With transition-state theory on optB88-vdW//r2SCAN+rVV10, we obtain for the reaction MoO2Cl2 → MoO2Cl* + Cl* at a full inhibitor layer of benzaldehyde (bound by benzaldehyde → benzaldehyde*; 2.2 per nm²) on bare TiN(100) (1.78 nm² cell, gas at 10 Pa) (remark: not checked against measurements; from a constrained structure, not a true saddle; the inhibitors move aside, over an unknown barrier; with estimated vibrations) a log10 of the probability of reaction per gas-surface collision at 400 °C of 0.0.

With r2SCAN+rVV10, we obtain for the reaction O-H* + HfCl4 → O-HfCl3* + HCl at a full inhibitor layer of 1,2,4-triazole (bound by triazole + OH* → C2H2N3* + H2O; 4.2 per nm²) on a-HfO2 (6.7 OH/nm²) (1.19 nm² periodic slab model) (remark: not checked against measurements; one patch of a glass that a learned potential made) a reaction energy from the separated reactants to the separated products of 1.04 eV.

With transition-state theory on rev-vdW-DF2//r2SCAN+rVV10, we obtain for the reaction C8H20NSi* → CH2* + C7H18NSi* at a full inhibitor layer of butyl(dimethylamino)dimethylsilane (bound by SiMe2(nBu)(NMe2) → SiC8H20N* + ½ H2; 1.9 per nm²) on clean ruthenium (0001) surface (1.57 nm² periodic slab model) (remark: r2SCAN+rVV10 missed its lab check on layers' densities and losses; with estimated vibrations) a forward Arrhenius activation energy at 250 °C of 0.25 eV, a log10(k_f/s⁻¹) at 250 °C of 10.3 and a log10(r_fwd / s⁻¹) per site at 250 °C, reverse reaction neglected of 10.3.

With transition-state theory on HSE06-D3(BJ)//r2SCAN+rVV10, we obtain for the reaction O-H* + AlH3(NMe3) → O-AlH2(NMe3)* + H2 (AlH3(NMe3) = trihydrido(trimethylamine)aluminium) at a full inhibitor layer of (dimethylamino)trimethylsilane (bound by SiMe3(NMe2) + H* → SiC3H9* + C2H7N; 2.8 per nm²), less one molecule per cell, on a-SiO2 (4.1 OH/nm²) (lateral cell area 1.45 nm², under 10 Pa of gas) (remark: not checked against measurements; one patch of a glass that a learned potential made; the slab has a lower form; with estimated vibrations) a log10 of the net turnover frequency in s⁻¹ at 150 °C, neglecting competing reactions of -3.8, a log10 of the net turnover frequency in s⁻¹ at 250 °C, neglecting competing reactions of -3.2 and a log10 of the net turnover frequency in s⁻¹ at 350 °C, neglecting competing reactions of -2.9.

With transition-state theory on rev-vdW-DF2//r2SCAN+rVV10, we obtain for the reaction [C4H9S]* + Mo(C6H6)2 → [C4H9S]Mo(C6H6)* + C6H6 at a full inhibitor layer of butanethiol (bound by BuSH → C4H9S* + ½ H2; 6.1 per nm²) on clean tungsten (110) surface (lateral cell area 1.48 nm², under 10 Pa of gas) (remark: not checked against measurements; a structure isn't fully relaxed; from a constrained structure, not a true saddle; the final products' energy is unknown; with estimated vibrations) a log10 of the net turnover frequency in s⁻¹ at 150 °C, neglecting competing reactions of -105.7, a log10 of the net turnover frequency in s⁻¹ at 250 °C, neglecting competing reactions of -85.7 and a log10 of the net turnover frequency in s⁻¹ at 350 °C, neglecting competing reactions of -72.0.